Simulation summary

HSE06 gives Bi4Pt3Te2 (10-10) (P31m) (12.2 Å thick layer) (remark: doubtful: it includes the strain energy of another functional's geometry) a γ_surf of 0.6 J/m².
r²SCAN+rVV10 gives CaF6Mn (100) (C2/m) (3.9 Å thick layer) a magnetization M of 0.4 μB per atom.